Simulation summary

Formula & System & Theory & Remark & Core-level O 1s binding-energy shift (relative to O bonded to C in gaseous Ru(chd)(CO)3, after adding the adsorbate-free surface's work function) [eV] \\
\hline
uncovered (0001) face of ruthenium & O atom (bonded to C, and to Ru of the surface; one of 3 alike) of intact adsorbed tricarbonyl(1,3-cyclohexadiene)ruthenium, adsorbate coverage of 0.99 per nm² & PBEsol ΔSCF on r2SCAN+rVV10 geometries & not checked against measurements; at best metastable, as a reacted form is lower & -2.98 \\